When Ag2Ba3S4 (space group C2/m) is calculated with an optimally tuned hybrid (PBE-based), the tuned share of exact exchange at short range is 32.1 % and the spread of the Wannier function that it's tuned on is 2.57 Å².